Calculated properties

Within r²SCAN, the La5Sn2Bi2(100) surface (Cmce, #64) is found to have a surface energy of 0.60 J/m².
the CaAg2Ga(111) surface (Pnma, #62) was studied in r²SCAN, where its surface energy equals 0.91 J/m².
the LaGaSe2(010) surface (Pm, #6) was studied in r²SCAN, where its surface energy equals 0.63 J/m².
Within r²SCAN, the Ba4InBi4(111) surface (P-43n, #218) (remark: perhaps lowered by a distortion) is found to have a surface energy of 0.53 J/m².
Within r²SCAN, the (001) surface of FeSbS (P21/c) (no spin) is found to have a surface energy of 1.11 J/m².
Within r2SCAN+rVV10, the PbPr2Se4(100) surface (I-42d, #122) (remark: may be polar) is found to have a surface energy of 0.81 J/m².
Within r²SCAN, the Y2NiIn8(001) surface (P4/mmm, #123) (treated as non-magnetic) is found to have a surface energy of 0.92 J/m².
the Zr5Te4(210) surface (I4/m, #87) was studied in r²SCAN, where its surface energy equals 0.63 J/m².
the Nb5Al2C3(01-18) surface (R-3m, #166) was studied in r2SCAN+rVV10, where its surface energy equals 2.64 J/m².
the ScAsO3(10-11) surface (R3m, #160) was studied in r²SCAN, where its surface energy equals 0.81 J/m².
The (010) surface of Mo2SiO8 (P2/c) was studied in r²SCAN, where its surface energy equals 0.22 J/m².
the PbS3(100) surface (P2_1/m, #11) was studied in r2SCAN+rVV10, where its surface energy equals 0.23 J/m².
Within r²SCAN, the (121) facet of cementite (Fe3C) is found to have a surface energy of 2.19 J/m².
Within r²SCAN, the (21-31) surface of Dy2Cr2Fe12Al3 (R-3m) is found to have a surface energy of 1.86 J/m².
The (021) surface of Sr3GeBr2 (C2/m) was studied in r²SCAN, where its surface energy equals 0.40 J/m².
Within r²SCAN, the (101) surface of Ba3Au4Sn4 (Immm) is found to have a surface energy of 0.66 J/m².
Within r²SCAN, the Co2Be3(010) surface (Cmcm, #63) is found to have a surface energy of 2.37 J/m².
the In3AsSe3(201) surface (Cm, #8) was studied in r2SCAN+rVV10, where its surface energy equals 0.55 J/m².
Within r²SCAN, the fluorite-type NiSi2(111) surface (treated as non-magnetic) is found to have a surface energy of 1.14 J/m².
Within r2SCAN+rVV10, the InSbTe(201) surface (Pnma, #62) (remark: may be polar) is found to have a surface energy of 0.51 J/m².
the K2SiN2(130) surface (Ibam, #72) was studied in r²SCAN, where its surface energy equals 0.36 J/m².
Within r2SCAN+rVV10, the Cu3TaSe4(101) surface (I-42m, #121) is found to have a surface energy of 0.19 J/m².
The (112) surface of LaIr2Al2 (P4/nmm) was studied in r²SCAN, where its surface energy equals 1.52 J/m².
the ScNi4As2(221) surface (P4_2/mnm, #136) (treated as non-magnetic) was studied in r²SCAN, where its surface energy equals 1.50 J/m².
Within r²SCAN, the (100) surface of rutile TiO2 (P42/mnm) is found to have a surface energy of 0.92 J/m². Experimentally, TiO2 (rutile, P42/mnm) has a mean surface energy of 2.2 J/m² (anhydrous surface).
Within r²SCAN, the (130) surface of Zr3GaN (Cmcm) is found to have a surface energy of 1.77 J/m².
the BiTiNbO6(001) surface (Pna2_1, #33) was studied in r2SCAN+rVV10, where its surface energy equals 0.97 J/m².
the MgHg2Se3(130) surface (Imm2, #44) was studied in r²SCAN, where its surface energy equals 0.29 J/m².
Within r²SCAN, the ZnIn5O8(111) surface (F-43m, #216) is found to have a surface energy of 0.68 J/m².
Within r²SCAN, the HfFe2Si2(001) surface (Pbcm, #57) is found to have a surface energy of 1.91 J/m².
The (010) surface of BaZr2O5 (Cmcm) was studied in r²SCAN, where its surface energy equals 0.83 J/m².
Within r²SCAN, the Cu2CoSnS4(001) surface (I-42m, #121) (remark: may be polar) is found to have a surface energy of 1.00 J/m².